Calculated properties

DFT (LDA) gives C3H6N8O6 (space group #2) (pressure: 1 GPa) a theoretical direct band gap of 1.728 eV. DFT-HSE06 gives Ir8Te5S7 (space group P1) (+2.4% biaxial strain in the (001) plane, other dimensions held) (remark: doubtful) a theoretical direct band gap of 0.520 eV and a median energy of optical transitions of 2.802 eV. r²SCANh predicts that BaCaV2O7 (space group C2) has a theoretical direct band gap of 4.819 eV. evGW0@r²SCAN predicts that cubic perovskite CdKF3 has a theoretical direct band gap of 8.755 eV and a median energy of optical transitions of 18.14 eV.